Crystal & System & Theory & Remark & Log10 of the uptake rate on Cu(111) over that on SiO2 (250 °C) & Log10 of the uptake rate on Cu(111) over that on SiO2 (400 °C) & Log10 of the uptake rate on Cu(111) over that on SiO2 (550 °C) \\
\hline
bare Cu(111) as against amorphous SiO$_2$ with 4.1 × 10¹⁴ OH/cm² & initial uptake of MoCl5 after the inhibitor trimethoxy(propyl)silane (100 Pa; a full layer wherever it stays), 10 Pa precursor partial pressure & transition-state theory on rev-vdW-DF2//r²SCAN+rVV10 (no better than guessing on published processes) & this method missed its lab check on sticking probabilities; first steps on ideal surfaces, not a film's selectivity; one patch of a glass that a learned potential made; the slab has a lower form; this approach missed its lab check on selectivity; uptake on Cu(111) may be too high; uptake on SiO2 may be too low & 2.0 & 2.5 & 1.9 \\